{"compound": "monoclinic SnAgBr₃", "space_group": "P2₁/m, #11", "method": "r²SCAN+rVV10 shifted to the HSE06 gap", "refractive index n at 3° from [100] (λ = 589 nm)": 2.37, "refractive index n along [010] at λ = 589 nm": 2.43, "index of refraction at 589 nm almost perpendicular to the ab-plane": 2.46}
{"compound": "monoclinic VLiCs₂I₆", "space_group": "C2/m, #12", "method": "r²SCAN+U+rVV10 shifted to the HSE06 gap", "index of refraction at 589 nm along a principal axis tilted 6° from b": 2.37, "index of refraction at 589 nm for light polarized 35° from the c-axis": 2.43, "refractive index n at 36° from [100] (λ = 589 nm)": 2.59}
{"compound": "monoclinic La₃CsCBr₆", "space_group": "C2/m, #12", "method": "r²SCAN+rVV10 shifted to the HSE06 gap", "index of refraction at 589 nm for light polarized 30° from the c-axis": 1.73, "refractive index n at 29° from [100] (λ = 589 nm)": 1.78, "refractive index n along [010] at λ = 589 nm": 2.46}
{"compound": "monoclinic PaTl₂Li₂Se₄", "space_group": "C2/m, #12", "method": "r²SCAN+rVV10 shifted to the HSE06 gap", "refractive index n at 20° from [100] (λ = 589 nm)": 2.67, "index of refraction at 589 nm for light polarized almost perpendicular to the ac-plane": 2.72, "index of refraction at 589 nm for light polarized 40° from the c-axis": 2.92}
{"compound": "monoclinic AgTl₃K₂Br₆", "space_group": "C2/m, #12", "method": "r²SCAN+rVV10 shifted to the HSE06 gap", "refractive index n at 11° from [100] (λ = 589 nm)": 2.05, "refractive index n along [010] at λ = 589 nm": 2.06, "index of refraction at 589 nm for light polarized 30° from the c-axis": 2.11}
{"compound": "monoclinic BiAcRb₂Se₄", "space_group": "P2/m, #10", "method": "r²SCAN shifted to the HSE06 gap + spin-orbit coupling", "index of refraction at 589 nm almost perpendicular to the ab-plane": 2.82, "refractive index n at 7° from [100] (λ = 589 nm)": 3.16, "refractive index n along [010] at λ = 589 nm": 3.46}
{"compound": "orthorhombic Li₄I₂BrCl", "space_group": "Pmn2₁, #31", "method": "r²SCAN+rVV10 shifted to the HSE06 gap", "n (E ∥ a, λ = 589 nm)": 1.77, "refractive index n along [010] at λ = 589 nm": 1.78, "RI at 589 nm (along c)": 1.79}
{"compound": "GaTeI", "space_group": "Pmn21", "method": "r²SCAN shifted to the HSE06 gap + spin-orbit coupling", "n (E ∥ a, λ = 589 nm)": 3.00, "refractive index n along [010] at λ = 589 nm": 2.80, "RI at 589 nm (along c)": 2.95}
{"compound": "orthorhombic Cu₃P₈S₆Cl₃", "space_group": "Pnma, #62", "method": "r²SCAN shifted to the HSE06 gap", "n (E ∥ a, λ = 589 nm)": 2.33, "refractive index n along [010] at λ = 589 nm": 2.65, "RI at 589 nm (along c)": 2.38}
{"compound": "triclinic AuI₃", "space_group": "P1̄, #2", "method": "r²SCAN+rVV10 shifted to the HSE06 gap", "index of refraction at 589 nm for light polarized 36° from the c-axis": 2.38, "refractive index n at 50° from [100] (λ = 589 nm)": 2.03, "index of refraction at 589 nm along a principal axis tilted 35° from b": 2.83}
{"compound": "Rb2HgTcCl6", "space_group": "C2/m", "method": "r²SCAN+rVV10 shifted to the HSE06 gap", "refractive index n along [010] at λ = 589 nm": 1.83, "refractive index (589 nm, nearly ⊥ bc plane)": 1.85, "index of refraction at 589 nm for light polarized 3° from the c-axis": 2.01}
{"compound": "tetragonal Al₂SrS₄", "space_group": "I422, #97", "method": "r²SCAN shifted to the HSE06 gap", "index of refraction at 589 nm for light polarized perpendicular to the c-axis": 2.12, "RI at 589 nm (along c)": 2.19}